DFT results

## TiBa$_{2}$PoO$_{6}$ [Fm$\bar{3}$m, No. 225]
r2SCAN meta-GGA results
highest-frequency O NQR line: 0.865 MHz